Calculated properties

Zr3N2 (space group R3m), (11-20) surface, 9.6 Å film | PBEsol | γ_surf: 2.3 J/m^2